First-principles data

ωB97M-V//ωB97X-D3(BJ) run on gas-phase fragmentation of the HfCl(NH3)⁻ anion to HfCl⁻ and neutral NH3 (remark: not checked against measurements; a ground state's spin is unsure; more diffuse functions might bind the anion more) finished: ΔE_diss(0 K) = 0.84 eV
ωB97M-V//ωB97X-D3(BJ) run on gas-phase dissociation GeMe(NH2)2⁺ → Ge(NH2)2 + CH3⁺ (remark: not checked against measurements) finished: ΔE_diss(0 K) = 4.86 eV
ωB97M-V//ωB97X-D3(BJ) run on gas-phase dissociation SiH2Me2⁺ → SiH2Me⁺ + CH3 (remark: not checked against measurements) finished: ΔE_diss(0 K) = 1.12 eV
ωB97M-V//ωB97X-D3(BJ) run on the gas-phase dissociation ZrMeF3⁺ → ZrF3⁺ + CH3 (remark: not checked against measurements) finished: ΔE_diss(0 K) = 1.29 eV